Computed values

[ωB97M-V/SMD//B3LYP-D4 with no outer waters] the aqueous conversion of [V(C2H4O2)(OH)(H2O)4]²⁺ (octahedral, triplet, ligand bound by 1 carboxyl O, protonated at carboxyl O) to [V(C2H3O2)(H2O)5]²⁺ (capped trigonal prismatic, triplet, ligand bound by 2 carboxyl O), balanced by liquid water; ligand, in any protonation state: acetate (remark: not checked against measurements): standard Gibbs energy change at 25 °C = 5.0 kJ/mol
[hybrid DFT (HSE06)] O substituting for N near the interface of SiO2 on Si3N4, at a depth of 0.5 Å in amorphous Si3N4 from interface 2, 3-fold coordinated by Si (remark: one site in one model; this method missed its lab check): isotropic Si-29 hyperfine coupling of the atom with the most spin (charge state 0) = -774.5 MHz
[DFT (r2SCAN)] Ga vacancy with added 2 H near the interface of Al2O3 on GaN(0001), at a depth of 3.4 Å in GaN, measured from interface 1 between its Ga face (0001) and Al2O3 (remark: one site in one model; a metastable level in HSE06; includes a wider rearrangement of the stack; an unsure charge correction; the same calculation in HSE06 missed its lab check): transition level above valence band of GaN (+5/+4) = 0.00 eV
[ωB97M-V/SMD//B3LYP-D4] the aqueous cleavage of the Si-N bond of Si(OSiH3)2(NH2)-NHSiH3 (a cluster model of silicon oxynitride) by HF with H3PO4, 3 further explicit waters, etchant at 1 mol/L, its parts already together, associative path (remark: this method missed its lab check): electronic energy of the sixth intermediate relative to the separated reactants (adduct) = -147.3 kJ/mol, electronic energy of the seventh transition state relative to the separated reactants (Si-N breaks) = -106.5 kJ/mol, electronic energy of the product complex relative to the separated reactants = -165.5 kJ/mol
[ωB97M-V/SMD//B3LYP-D4 with 12 explicit outer waters] the aqueous half-reaction [TeO2F2(OH)2]²⁻ + 2 H⁺ + 2 e⁻ ⇌ [TeO2F2]²⁻ + 2 H2O (remark: the method's mean absolute error on like measurements is 0.19 V): standard reduction potential vs SHE = 1.07 V
[PBE0-D3(BJ)//ωB97X-D3(BJ)] an intermediate of the gas-phase protolysis Rh(hfac)(CO)2 + N2H4 → Rh(NH2NH)(CO)2 + Hhfac, singlet, whose only reacting bonds are the old H-N and the new Rh-N; Hhfac: hexafluoroacetylacetone (enol), hfac: hexafluoroacetylacetonate (remark: not checked against measurements): enthalpy at 298 K relative to the separated reactants = 0.1 kJ/mol
[DFT (r2SCAN)] barium and molybdenum co-doped tetragonal-phase HfO2 (P42/nmc), at 3.12% and 3.12% of cation sites, respectively, zero external stress, random alloy modelled by one Hf30BaMoO64 SQS (remark: not checked against measurements; the tetragonal cell is distorted, and is tetragonal only on average): mean optical permittivity = 4.75
[DFT (r2SCAN)] ZnO (hexagonal, P63mc) with 6.25% P occupancy on the Zn site (2.6×10²¹ cm⁻³), supercell with periodic neutral dopants, lattice constants from r2SCAN for the undoped host, m site, no spin-orbit (remark: the same calculation in HSE06 missed its lab check; the Fermi level is uncertain): Fermi level above the valence band edge = 3.077 eV, rise of the absorption edge = 2.074 eV
[a collision-limit estimate on r2SCAN-D4//PBE0-D3(BJ)] gas-phase reaction Ru(Me-amd)2(CO)2 → Ru(Me-amd)2(CO) + CO, Me-amd: N,N'-dimethylacetamidinato (remark: not checked against measurements): log10 of an upper bound on the high-pressure rate constant in s⁻¹ (300 °C) = -0.2, log10 of an upper bound on the high-pressure rate constant in s⁻¹ (400 °C) = 2.6
[binary-encounter-Bethe (BEB) theory on Hartree-Fock orbitals with an ωB97M-V threshold] gaseous NiF(iPr-amd), name: (N,N'-diisopropylacetamidinato)fluoronickel (remark: not checked against measurements): peak total electron-impact ionization cross section = 26.2 Å², electron energy at the peak of the ionization cross section = 86 eV
[rev-vdW-DF2] bare Cu(111), band of the rock of CH3 bonded to N (the highest in wavenumber of 3 such; one mode per cell) at the reacting site after the step SiMe3(NMe2) → SiMe3* + NMe2*, 0.9 nm² cell (remark: such values missed their lab check in r2SCAN+rVV10; the product may have lower forms): harmonic wavenumber = 1174 cm-1
[r2SCAN on HSE06 geometries] hexagonal La2O3 [P-3m1], Ni on La's site, charge -1, spin 1, about C3v symmetry, nucleus: La with 7 O at 2.35 to 2.82 Å, 5.38 Å from the atom with the most spin: net spin on the atom (in its Voronoi cell) = 0.002 electrons
[DFT (r2SCAN)] Rh atom dissolved interstitially in amorphous ZrO2, in charge state +1, mean value across supercells (remark: a learned potential made the glass): Bader charge of Rh (at the start of migration) = 0.57 e, net spin moment (at the start of migration) = 0.0 μB, distance from Rh to its nearest atom (at the start of migration) = 2.03 Å, strain energy of the glass (at the start of migration) = 1.15 eV
[RPBE//rev-vdW-DF2] CHCHCC adsorbed on Al/Cu-terminated η2-CuAl(001) (axes b < c < a) (remark: the same calculation in rev-vdW-DF2 missed its lab check): formation energy (against CH4(g) and H2(g)) = 7.02 eV
[hybrid DFT (HSE06)] H interstitial close to the Si(001)/HfSiO4 interface, 0.2 Å into the amorphous HfSiO4 from interface 1, the upper (001) face of Si against HfSiO4, bonded to 1 Hf + 1 Si at charge +1, bonded to 1 Si at charge -1 (remark: one site in one model; one charge is only metastable; includes a wider rearrangement of the stack; its rebonding leaves an atom further out short of a bond; not converged with the cell's size; this method missed its lab check): transition level above valence band of Si (+1/0) = 2.06 eV, transition level below conduction band of Si (+1/0) = -0.93 eV, transition level above valence band of amorphous HfSiO4 (+1/0) = 4.82 eV, transition level below conduction band of amorphous HfSiO4 (+1/0) = 1.08 eV
[LC-ωPBE-D3(BJ)/SMD//B3LYP-D4] Si–Si bond rupture on H₂O attack in aqueous medium (silicon represented by the cluster SiH(SiH3)2–SiH3), 1 additional explicit water molecule(s), neat water, direct mechanism without adduct (remark: this method missed its lab check; a structure keeps a stray imaginary mode): Gibbs energy barrier at 25 °C (largest rise from the reactants or any minimum reached first) = 176.8 kJ/mol, log10 of the Eyring rate per bond in s⁻¹ (25 °C, in pure water) = -18.2
[r2SCAN+rVV10] hydroxylated β-Ga2O3(010), with 5.8 terminal OH and 5.8 bridging OH per nm², C atom (in C2H6GaO; bonded to 3 H and C) of the adsorbed product of the step O-GaEt2* + H2O → O-GaEt(OH)* + C2H6 (earlier: GaEt3 binds at O-H and loses Et as C2H6), coverage 0.73 per nm² (remark: the product may have lower forms): bond length C-H = 1.09 Å, bond length C-C = 1.53 Å, height above the adsorbate-free surface's top heavy atom = 1.6 Å
[rev-vdW-DF2] reaction Ni(Me-amd)2(g) + 15/2 O2(g) → Ni(s) + 4 CO2(g) + 4 HCN(g) + 7 H2O(g), Me-amd: N,N'-dimethylacetamidinate (remark: this method missed its lab check, putting depositions too far uphill): electronic reaction energy = -26.04 eV, reaction free energy with each gas at 1 bar (200 °C) = -30.78 eV, reaction free energy with each gas at 1 bar (300 °C) = -31.72 eV, reaction free energy with each gas at 1 bar (400 °C) = -32.65 eV
[r2SCAN+rVV10] (101) surface of α-cristobalite SiO2 with 4.9 Q³ silanols/nm², band of the C-C stretch of CH2 bonded to two C (mixed with the bend of CH bonded to two C and Ir; rock of CH2 bonded to two C; the 3rd highest in wavenumber of 4 such; one mode per cell) at the reacting site after the step O-H* + Ir(EtCp)(cod) → O-Ir(cod)* + EtCpH (cod = 1,5-cyclooctadiene), simulation cell of 1.6 nm² (remark: the product may have lower forms): mean length of the stretching bonds = 1.526 Å, Cartesian force constant between the bond's two atoms (along the bond) = 17.4 eV/Å², share of the named motion in the band = 37 %
[RPBE//rev-vdW-DF2] reaction N2H4* → 2 NH2* on Ru(10-15) precovered with 1.2 dmbd per nm², 1.69 nm² cell, dmbd: 2,3-dimethylbutadiene (remark: the clean surface's cell may differ in width): energy of the transition state less that on the clean surface, both relative to the gas = 0.37 eV
[DD-PBE0 on r2SCAN geometries] extra Ta atom in FSG dielectric (SiOF) (7% F), net charge 0, mean of per-cell minimum-energy sites (remark: not checked against measurements; the glass is a bond-switching model): solution energy (against a free Ta atom) = -3.25 eV
[DFT (PBEsol)] pristine Mo(110), band of the wag of CH2 bonded to C and two Mo (mixed with the wag of CH2 bonded to C and three Mo; one mode per cell) at the reacting site after the step Et* → CH2=CH2* + H* (earlier: Et is adsorbed alone), simulation cell of 1.1 nm² (remark: such values missed their lab check in r2SCAN+rVV10; the product may have lower forms): harmonic wavenumber = 1000 cm-1
[DFT (r2SCAN)] amorphous Ga-Zn mixed oxide with a molar Ga-to-Zn ratio of 2:1, Ga atom (bonded to 4 O; to 5 O without the defect; 2.53 Å from the defect) at an O vacancy (charge 0; the missing O was bonded to 2 Ga and 2 Zn; nearest metals Zn at 1.6 Å, Zn at 1.6 Å, Ga at 1.9 Å, Ga at 2.5 Å and Ga at 3.5 Å) (remark: such values missed their lab check; a learned potential made the glass): quadrupole coupling C_Q of ⁷¹Ga = 23.4 MHz, field-gradient asymmetry η = 0.54
[optB88-vdW//rev-vdW-DF2] TaCl5 adsorbed on Si-terminated TaSi2(10-12) precovered with 7.9 Cl per nm², A = 1.53 nm² (remark: the same calculation in rev-vdW-DF2 missed its lab check on clean surfaces; the surface itself rearranges; the layer rearranges into a lower form than its reference; may include a further rebuilding of the surface; the clean surface was searched harder than the layer; it binds differently on the clean surface): change in adsorption energy from the clean surface (positive if weaker) = 1.07 eV
[rev-vdW-DF2] clean Si(111)-2×2 with adatoms, band of the antisymmetric deformation of GeH3 bonded to Si (4 modes per cell) at the reacting site after the step Ge2H6(g) → GeH3* + GeH3* (at an adatom and the nearest rest atom (bare Si and bare Si)), 1.5 nm² cell (remark: not checked against measurements; the product may have lower forms): infrared intensity (per cell, field normal to the surface) = 0.2 km/mol
[DFT (r2SCAN)] near-interface C_Si defect in SiO2/4H-SiC(11-20), a-SiO2 side, 0.6 Å from interface 2, local coordination 1 C + 3 O (remark: one site in one model; a metastable level in HSE06; the same calculation in HSE06 missed its lab check): transition level above valence band of 4H-SiC (+2/+1) = 0.14 eV
[r2SCAN+rVV10] antipolar orthorhombic (Pbca) Hf0.5Zr0.5O2 with Se on 1.56% of the anion sites, zero external stress, random alloy modelled by one Hf16Zr16O63Se SQS: volume per cation site = 33.66 Å³
[PBEsol ΔSCF on r2SCAN+rVV10 geometries] bare Ir(111) surface, C atom (bonded to H and 2 C, and to Ir of the surface; C-C 1.44 to 1.48 Å, C-surface Ir 2.16 Å) of intact adsorbed Ir(acac)3, surface concentration Γ = 0.63 nm⁻² (remark: not checked against measurements): core-level C 1s binding-energy shift (relative to C bonded to H and 2 C in gaseous Ir(acac)3, after adding the adsorbate-free surface's work function) = 0.68 eV
[r2SCAN-D4/SMD//B3LYP-D4] Ge-H scission by NH2O⁻ (aq., GeH2(SiH3)-H cluster for SiGe), explicit solvation by 3 further H2O, 1 mol dm⁻³ etchant, by an associative mechanism (remark: this method missed its lab check; ωB97M-V's barriers for Ge and SiGe are far above those from measured etch rates): Gibbs energy barrier at 25 °C (largest rise from the reactants or any minimum reached first) = 110.5 kJ/mol, log10 of the Eyring rate per bond in s⁻¹ (25 °C, 1 mol/L of etchant) = -6.6
[DFT (r2SCAN)] amorphous Ga-Zn oxide (Ga:Zn = 1:1), O atom (bonded to 1 Ga and 2 Zn; 3.87 Å from the defect) at an O vacancy holding two H (charge +2; as one H on metal and a hydroxyl; the missing O was bonded to 2 Ga and 1 Zn; nearest metals Ga at 1.7 Å, Ga at 1.9 Å, Zn at 2.3 Å, Zn at 2.7 Å and Ga at 3.4 Å) (remark: not checked against measurements; a learned potential made the glass; without the cell's charged background, about 0.2 eV higher per unit of positive charge; with the core hole its sign may differ): initial-state O 1s binding-energy shift (relative to its element's mean in the defect-free film) = -0.11 eV, initial-state O 1s binding-energy shift (relative to the same atom without the defect) = -0.10 eV
[LAK on r2SCAN geometries] F-43m phase of InAs with Sn-for-As substitution at 6.25% of the As positions (doping level 1.1×10²¹ cm⁻³), without spin-orbit coupling, r2SCAN+rVV10 cell size and shape kept as before doping, periodically spaced neutral dopants (remark: not checked against measurements; the band is ill-defined at some k-points; the mass is rough, as the band is strongly mixed): band velocity relative to the undoped band's (corrected for the array's band folding, at the Fermi surface) = 1.04
[HSE06 on r2SCAN geometries] amorphous In-Zn oxide (In:Zn = 1:1), O atom (bonded to 2 In and 2 Zn; 2.90 Å from the defect) at interstitial H (charge +1; as a hydroxyl; nearest metals Zn at 2.5 Å, Zn at 2.5 Å, Zn at 2.5 Å, In at 2.7 Å and In at 2.8 Å) (remark: such values missed their lab check; a learned potential made the glass; includes a lasting rearrangement of the glass): quadrupole coupling C_Q of ¹⁷O = 1.68 MHz